Calculated properties

Q: What does r2SCAN give for Cs3RbBr4 (space group Cmmm) (+1% uniaxial strain along [001])?
A: The softest optical mode frequency at q = 0 (negative if unstable) is 24.27 cm^-1, the average electronic part of the relative permittivity is 2.435 and the directionally averaged long-wavelength refractive index is 1.560.

Task: estimate the PBEsol result for Cs2AgAs (space group Cmcm) (+1.5% biaxial strain in the (001) plane) (remark: doubtful).
Answer: average electronic part of the relative permittivity 7.350 and directionally averaged long-wavelength refractive index 2.711

Q: What does PBEsol give for ZrPtGa5 (space group P4/mmm)?
A: The formation energy is -0.50 eV/atom.

Task: estimate the rVV10 result for In2SiGeS6 (space group Cm).
Answer: formation energy -0.56 eV/atom